DFT results

We ran r²SCAN+U on PuNaGe₂Br₈ (P-1, no. 2) and found that its closest Ge–Br contact distance is 2.47 Å, its closest Pu–Br contact distance is 2.86 Å and its closest Na–Br contact distance is 2.90 Å.